Crystal; Space group; System; Method; Remark; Result
ordered Ge₀.₆₂₅Si₀.₃₇₅; Cm; under uniaxial strain of -2% in the [010] direction; Tersoff (force field); -; "ΔE vs. the undeformed cell 3.866 meV/atom; σ_uniaxial (tensile > 0) -2.833 GPa"
ordered Sn₀.₂₅Ge₀.₇₅Te; R3̄m; +2.4% (101̄0) biaxial strain, out-of-plane dimension fixed; PBE; -; "ΔE vs. the undeformed cell 11.27 meV/atom; direction-averaged in-plane stress σip (positive for tension) 2.445 GPa"
MoN₂Ta; P3̄m1; -0.8% biaxial strain parallel to (101̄0); PET-OMAD-S (machine-learned potential); -; "ΔE vs. the undeformed cell 2.735 meV/atom; direction-averaged in-plane stress σip (positive for tension) -5.363 GPa"
ordered In₀.₅Ga₀.₅N; P3m1; under uniaxial strain of -1.5% in the [112̄0] direction; PBEsol+D3(BJ); -; "ΔE vs. the undeformed cell 2.003 meV/atom; σ_uniaxial (tensile > 0) -3.004 GPa"
Ti2MoIrSi4; Pm; -4.5% biaxial strain in the (001) plane, other dimensions held; PBE; -; "ΔE vs. the undeformed cell 84.38 meV/atom; direction-averaged in-plane stress σip (positive for tension) -23.23 GPa"
Al₂LuO₆Y; R32; -1% biaxial strain parallel to (0001); PET-MAD-S 1.6+D3(BJ) (machine-learned potential); -; "ΔE vs. the undeformed cell 3.344 meV/atom; direction-averaged in-plane stress σip (positive for tension) -5.471 GPa"
Al₂Ga₃InSb₆; P31m; +2.4% biaxial strain parallel to (0001); PBEsol; -; "ΔE vs. the undeformed cell 11.28 meV/atom; direction-averaged in-plane stress σip (positive for tension) 2.453 GPa"
2H-tin disulfide; -; -1.6% biaxial strain parallel to (0001); PET-OMat-S+D3(BJ) (machine-learned potential); -; "ΔE vs. the undeformed cell 6.190 meV/atom; direction-averaged in-plane stress σip (positive for tension) -2.765 GPa"
CrO₄W; P4̄2₁m; -1.5% biaxial strain parallel to (110); PET-OMat-S (machine-learned potential); doubtful: it relaxed to a cell whose proportions differ from the given one's by over 8%; "ΔE vs. the undeformed cell 8.600 meV/atom; direction-averaged in-plane stress σip (positive for tension) -8.459 GPa"
GeSb2Te4; R-3m; -0.5% biaxial strain in the (0001) plane; PBEsol; -; "ΔE vs. the undeformed cell 0.277 meV/atom; direction-averaged in-plane stress σip (positive for tension) -0.322 GPa"
Ba₃O₉Ti₂Zr; Pmm2; under uniaxial strain of +1% in the [001] direction; rigid-ion Morse (force field); doubtful; "ΔE vs. the undeformed cell 0.925 meV/atom; σ_uniaxial (tensile > 0) 2.139 GPa"
MgZnO2; P4/mmm; +3% biaxial strain in the (001) plane, other dimensions held; LDA+U; -; "ΔE vs. the undeformed cell 19.31 meV/atom; direction-averaged in-plane stress σip (positive for tension) 10.94 GPa"
Cd₃Se₂Te₂Zn; Cm; under uniaxial strain of -2% in the [001] direction; PET-OMat-S+D3(BJ) (machine-learned potential); -; "ΔE vs. the undeformed cell 1.601 meV/atom; σ_uniaxial (tensile > 0) -0.836 GPa"
ordered MoS₀.₅Se₁.₅; P3m1; under uniaxial strain of +3.6% in the [0001] direction; PET-OMAD-S+D3(BJ) (machine-learned potential); -; "ΔE vs. the undeformed cell 5.388 meV/atom; σ_uniaxial (tensile > 0) 2.397 GPa"
neighborite (sodium magnesium fluoride); -; uniaxially strained by +4.5% along [100], zero transverse strain; PBEsol; -; "ΔE vs. the undeformed cell 8.055 meV/atom; σ_uniaxial (tensile > 0) 5.598 GPa"
ScGaN2; P3m1; +3% biaxial strain in the (11-20) plane; PBE; -; "ΔE vs. the undeformed cell 17.59 meV/atom; direction-averaged in-plane stress σip (positive for tension) 7.230 GPa"
ordered Hf₀.₇₅Zr₀.₂₅O₂; I4̄2m; +3% biaxial strain parallel to (100); PBE; -; "ΔE vs. the undeformed cell 18.43 meV/atom; direction-averaged in-plane stress σip (positive for tension) 7.974 GPa"
Cu2ZnSnO4; P-3m1; -0.8% biaxial strain in the (0001) plane; MACE-MPA-0 (machine-learned potential); -; "ΔE vs. the undeformed cell 0.878 meV/atom; direction-averaged in-plane stress σip (positive for tension) -1.282 GPa"
HfTiO4; I-4m2; -2.4% biaxial strain in the (001) plane; PBEsol; -; "ΔE vs. the undeformed cell 12.94 meV/atom; direction-averaged in-plane stress σip (positive for tension) -6.662 GPa"
B1 yttrium nitride; -; -0.8% biaxial strain parallel to (001); r2SCAN; -; "ΔE vs. the undeformed cell 2.411 meV/atom; direction-averaged in-plane stress σip (positive for tension) -3.160 GPa"
Cr₂MoSi₆; C222; -0.8% biaxial strain parallel to (001); PBE; -; "ΔE vs. the undeformed cell 2.140 meV/atom; direction-averaged in-plane stress σip (positive for tension) -3.406 GPa"
rock-salt lead selenide; -; under uniaxial strain of -1.6% in the [110] direction; GFN1-xTB (tight binding); -; "ΔE vs. the undeformed cell 1.323 meV/atom; σ_uniaxial (tensile > 0) -1.046 GPa"
GeO₆Si₂; C222; +1.6% biaxial strain parallel to (010); PBEsol; -; "ΔE vs. the undeformed cell 3.870 meV/atom; direction-averaged in-plane stress σip (positive for tension) 2.715 GPa"
CoNi₄Si₁₀; R3̄m; under uniaxial strain of +2% in the [0001] direction; GFN1-xTB (tight binding); -; "ΔE vs. the undeformed cell 0.983 meV/atom; σ_uniaxial (tensile > 0) 0.689 GPa"